Simulation summary

1. c-elemental silicon, Zn-vacancy complex (V_Si–Zn_Si), charge -2, spin 1, about C3v symmetry, nucleus: Si with 4 Si at 2.36 to 2.37 Å, 3.98 Å from the atom with the most spin, mean of 6 alike: PBEsol on HSE06 geometries Voronoi atomic spin population ρ 0.025 electrons
2. 4H-carborundum, C vacancy complexed with As substituting for Si (V_C–As_Si), 4H polytype, charge +2, spin 1/2, on the hexagonal site of C and the hexagonal site of Si, about C3v symmetry, nucleus: Si with 4 C at 1.87 to 1.90 Å, 3.15 Å from the atom with the most spin, mean of 3 alike: DD-PBE0 on HSE06 geometries Voronoi atomic spin population ρ 0.012 electrons
3. monoclinic HfO2 (P21/c), F on O's site next to interstitial N, charge +1, spin 1/2, on the O site with 3 Hf at a mean 2.08 Å, about C1 symmetry, nucleus: Hf with 6 O at 2.11 to 2.21 Å, 1 N at 2.20 Å and 1 F at 2.26 Å, 2.2 Å from the atom with the most spin: r²SCAN on HSE06 geometries (remark: this charge is never the stable one) Voronoi atomic spin population ρ -0.005 electrons
4. beta-Si3N4 (P63/m), Sb on N's site, charge -1, spin 1/2, on the N site with 3 Si at a mean 1.74 Å, about Cs symmetry, nucleus: Si with 3 N at 1.76 to 1.83 Å and 1 Sb at 2.36 Å, with the most spin: r²SCAN on HSE06 geometries (remark: this charge is never the stable one) Voronoi atomic spin population ρ 0.338 electrons